{"compound": "Ta2VIr2PtAl2Sb", "space_group": "I-4m2, no. 119", "method": "DFT (r2SCAN)", "formation energy [eV/atom]": -0.68}
{"compound": "Zr2VW2ReO16", "space_group": "Pm, no. 6", "method": "r2SCAN+rVV10", "formation energy [eV/atom]": -2.57}
{"compound": "AsSe2", "space_group": "C2, no. 5", "method": "r2SCAN+rVV10", "formation energy [eV/atom]": -0.10}
{"compound": "Y8Rh3Pd21", "space_group": "P-6m2, no. 187", "method": "DFT (r2SCAN)", "formation energy [eV/atom]": -0.81}
{"compound": "BaHfP2", "space_group": "R-3m, no. 166", "method": "hybrid DFT (HSE06)", "formation energy [eV/atom]": -1.27}
{"compound": "Lu2Co(SO4)2(TeO3)2", "space_group": "P-1, no. 2", "method": "r2SCAN+U", "formation energy [eV/atom]": -2.12}
{"compound": "Ta2CSeS", "space_group": "P63mc, no. 186", "method": "r2SCAN+rVV10", "formation energy [eV/atom]": -0.95}
{"compound": "CsCuThSe3", "space_group": "Cmcm, no. 63", "method": "hybrid DFT (HSE06)", "formation energy [eV/atom]": -1.55}
{"compound": "strontium oxide", "space_group": "P4/mnc, no. 128", "experimental value": "SrO (NaCl type, Fm-3m): formation enthalpy = -592 kJ/mol (298 K)", "method": "DFT (r2SCAN)", "formation energy [eV/atom]": -2.87}
{"compound": "SrCa2Al2N4", "space_group": "Cc, no. 9", "method": "DFT (r2SCAN)", "formation energy [eV/atom]": -1.28}
{"compound": "OsTe2", "space_group": "Pnnm", "method": "r2SCAN+rVV10", "formation energy [eV/atom]": -0.16}
{"compound": "Cs2Mo6Se3S3", "space_group": "P-6", "method": "r2SCAN+rVV10", "formation energy [eV/atom]": -0.91}
{"compound": "Pd4Pt2SnSi2", "space_group": "Pm, no. 6", "method": "DFT (r2SCAN)", "formation energy [eV/atom]": -0.66}
{"compound": "AgHfF7", "space_group": "P21, no. 4", "method": "r2SCAN+rVV10", "formation energy [eV/atom]": -2.71}
{"compound": "BiRhO3", "space_group": "R3c, no. 161", "method": "DFT (r2SCAN)", "formation energy [eV/atom]": -1.06}
{"compound": "Ti4CoGa", "space_group": "P4/mcc, no. 124", "system": "no spin", "method": "DFT (r2SCAN)", "formation energy [eV/atom]": -0.26}